First-principles data

the reaction Mo((CH3)3CN)2(N(CH3)2)2* → Mo((CH3)3CN)2(N(CH3)2)* + N(CH3)2* on Mo(110) precovered with 24.0 B per nm², 1.75 nm² cell
functional: rev-vdW-DF2
remark: this method missed its lab check on clean surfaces' barriers; the search may have missed a lower arrangement of the layer; it binds differently on the clean surface
ΔE_TS relative to the clean surface (gas-phase reference for both): 0.46 eV